Simulation summary

Formula	Symmetry	Case	Theory	Remark	Result
ordered Cd0.75Zn0.25S0.75Te0.25	#1	Sb-on-Cd substitution (site 2 of 6), 1-in-12 replacement	r2SCAN0	-	calculated gap between filled and empty levels 1.563 eV; net spin moment of the cell 1 μB; largest spin moment on one atom 0.334 μB
GaAlPSb	P-4m2	neutral Al-on-Ga antisite, 32-atom cell	r²SCAN	-	mean outward shift of the defect site's first shell of neighbours 0.002 Å; largest shift of a host atom 0.011 Å
lacroixite (NaAlPO4F)	-	neutral Al-on-P antisite defect, 48-atom simulation cell	GGA-PBEsol	-	net spin moment of the cell 2 μB; largest spin moment on one atom 0.376 μB
CaBiO3	P21/c	-	HISS	-	calculated smallest direct gap 2.879 eV
Zr3Nb3Sn2Pb	#189	-	HSE	-	density of states within about 0.4 eV of the Fermi level 0.774 states/eV per atom
Ca2AlSi	-	(010)-oriented film, ~11 Å thick, indexed on the ordered crystal's axes, outermost Ca replaced by Li	DFT-LDA	-	density of states within about 0.2 eV of the Fermi level 0.532 states/eV per atom
MgInF5	#15	Tl-on-In substitution, 1-in-4 replacement	DD-r2SCANH	-	calculated widest gap near the Fermi level 9.824 eV; calculated gap between filled and empty levels 9.824 eV
Mg5Pt3(1 0 1) surface	#140	slab thickness = 11.7 Å	GGA-PBEsol	doubtful	density of states within about 0.2 eV of the Fermi level 0.436 states/eV per atom